Calculated properties

beta-N4Si3, selenium atom occupying a nitrogen lattice site, on the N site with 3 Si neighbours at a mean 1.73 Å, net spin 1 μB at charge +2 and 0 μB at charge +1, in a metastable form at charge +1
functional: DFT-HSE06
remark: such values missed their lab check
emission width at 0 K (electron capture at charge +2): 0.61 eV

4H-CSi, nickel atom occupying a silicon lattice site, on the hexagonal site of Si, net spin 2 μB at charge 0 and 3 μB at charge -1
functional: DFT-HSE06
remark: such values missed their lab check
emission width at 0 K (electron capture at charge 0): 0.36 eV
emission width at 0 K (hole capture at charge -1): 0.33 eV

baddeleyite-type HfO2, molybdenum interstitial, net spin 1 μB at charge -3 and 0 μB at charge -4
functional: HISS
remark: one charge is never the lowest (negative U); the host also self-traps holes; such values missed their lab check
emission width at 0 K (hole capture at charge -4): 0.40 eV

c-Si, substitutional tellurium, net spin 0 μB at charge +2 and 1 μB at charge +1
functional: DD-r2SCAN
remark: such values missed their lab check
emission width at 0 K (electron capture at charge +2): 0.08 eV
emission width at 0 K (hole capture at charge +1): 0.08 eV